compound  space group  case  theory  remark  result  experiment
SrCaSn₂O₆  P4/mmm, tetragonal  -  r²SCAN  -  D_calc 5.814 g/cm^3; nearest-neighbor distance averaged over all atoms 2.181 Å; length of lattice vector a 4.038 Å; lattice parameter c 8.075 Å; mean bond length between the Sn site and its 6 nearest neighbours 2.019 Å  -
rock-salt GaP  Fm-3m  -  PBE  -  D_calc 4.876 g/cm^3; nearest-neighbor distance averaged over all atoms 2.579 Å; length of lattice vector a 5.157 Å; d_min(Ga–any atom) 2.579 Å  GaP (zincblende, F-43m): density = 4.15 g/cm³ (single crystal, X-ray density, X-ray diffraction)
KNa₂PS₄  I4̄2m, tetragonal  -  PBE  -  D_calc 1.966 g/cm^3; nearest-neighbor distance averaged over all atoms 2.411 Å; length of lattice vector a 7.081 Å; lattice parameter c 8.232 Å; mean bond length between the Na site and its 4 nearest neighbours 2.776 Å  -
Li₂GeWO₆  P4/m, tetragonal  -  PBEsol  -  D_calc 6.009 g/cm^3; nearest-neighbor distance averaged over all atoms 1.978 Å; length of lattice vector a 5.166 Å; lattice parameter c 3.793 Å; mean bond length between the Ge site and its 6 nearest neighbours 1.894 Å  -
NiFeSe₂  P4̄m2, tetragonal  -  rev-vdW-DF2  not the ground state  D_calc 6.304 g/cm^3; nearest-neighbor distance averaged over all atoms 2.342 Å; length of lattice vector a 3.638 Å; lattice parameter c 5.424 Å; mean bond length between the Ni site and its 8 nearest neighbours 2.457 Å  -
ScY₂N₃  P3̄m1, trigonal  -  PBEsol  -  D_calc 5.529 g/cm^3; nearest-neighbor distance averaged over all atoms 2.352 Å; length of lattice vector a 3.348 Å; lattice parameter c 8.193 Å; mean bond length between the Sc site and its 6 nearest neighbours 2.310 Å  -
ZrS₂  P4₂/nmc, tetragonal  -  PBE  -  D_calc 4.133 g/cm^3; nearest-neighbor distance averaged over all atoms 2.555 Å; length of lattice vector a 4.416 Å; lattice parameter c 6.402 Å; mean bond length between the S site and its 2 nearest neighbours 2.555 Å  ZrS2 (C6 (CdI2 type), P-3m1): density = 3.87 g/cm³ (298 K)
Y2MnCoO6  P-6m2  -  PBEsol  not the ground state  D_calc 5.362 g/cm^3; nearest-neighbor distance averaged over all atoms 1.955 Å; length of lattice vector a 3.507 Å; lattice parameter c 11.27 Å; mean bond length between the Co site and its 5 nearest neighbours 1.949 Å  -
YIn₂N₃  Immm, orthorhombic  -  PBE  -  D_calc 7.314 g/cm^3; nearest-neighbor distance averaged over all atoms 2.352 Å; length of lattice vector a 3.384 Å; length of lattice vector b 4.858 Å; lattice parameter c 9.960 Å; mean bond length between the In site and its 6 nearest neighbours 2.381 Å  -
SnTiSe₄  P3̄m1, trigonal  -  PBE+D3(BJ)  -  D_calc 5.753 g/cm^3; nearest-neighbor distance averaged over all atoms 2.637 Å; length of lattice vector a 3.683 Å; lattice parameter c 23.71 Å; mean bond length between the Ti site and its 6 nearest neighbours 2.585 Å  -
hexagonal WSi₂  -  -  PBEsol  -  D_calc 9.985 g/cm^3; nearest-neighbor distance averaged over all atoms 2.561 Å; length of lattice vector a 4.577 Å; lattice parameter c 6.602 Å; d_min(W–any atom) 2.573 Å  density = 10.12 g/cm³ (CrSi2 type (C40), X-ray density), a = 4.614, c = 6.414 Å (CrSi2 type, hexagonal, 300 K)
Mg3CTe  Pm-3m  -1.6% biaxial strain in the (001) plane  PBEsol  -  D_calc 4.065 g/cm^3; nearest-neighbor distance averaged over all atoms 2.388 Å; smallest first-neighbour distance of tellurium 3.103 Å; longest Te–X distance (X = first-shell neighbor) 3.146 Å; ε_zz (z normal to the (001) plane) 1.081 %  -
TiBr3  R-3  -  rev-vdW-DF2  -  D_calc 4.453 g/cm^3; nearest-neighbor distance averaged over all atoms 2.574 Å; length of lattice vector a 6.324 Å; lattice parameter c 18.58 Å; mean bond length between the Ti site and its 6 nearest neighbours 2.575 Å  density = 4.24 g/cm³ (rhombohedral, X-ray diffraction), a = 6.478, c = 18.632 Å (α, X-ray diffraction)
CaCu5-type LaNi₅  P6/mmm, hexagonal  -  PBEsol  -  D_calc 8.762 g/cm^3; nearest-neighbor distance averaged over all atoms 2.489 Å; length of lattice vector a 4.914 Å; lattice parameter c 3.918 Å; average distance from the Ni site to the atoms in its nearest-neighbour shell 2.432 Å  density = 8.27 g/cm³ (CaCu5 type, from unit cell), a = 5.015, c = 3.97 Å
CaZn₂NSb  Pmmm, orthorhombic  -  PBEsol  -  D_calc 5.830 g/cm^3; nearest-neighbor distance averaged over all atoms 2.329 Å; length of lattice vector a 3.322 Å; length of lattice vector b 4.930 Å; lattice parameter c 5.332 Å; mean bond length between the N site and its 4 nearest neighbours 2.123 Å  -
InScO₂  P6₃/mmc, hexagonal  -  PBEsol  -  D_calc 5.618 g/cm^3; nearest-neighbor distance averaged over all atoms 2.138 Å; length of lattice vector a 3.146 Å; lattice parameter c 13.23 Å; mean bond length between the Sc site and its 6 nearest neighbours 2.101 Å  -